1. SiO2 on Si3N4, N atom (bonded to 4 Si at 1.74 to 2.02 Å; 2.4 Å from the defect's centre; 6.1 Å into the amorphous Si3N4 from the interface) at an N vacancy (charge -3; 4.6 Å into the amorphous Si3N4 from the interface) in a stack: r2SCAN ΔSCF on HSE06 geometries (remark: atoms' shifts narrowly missed their lab check; one small model of the interface; atoms move off their sites) core-level N 1s binding-energy shift (relative to the same atom without the defect) -0.93 eV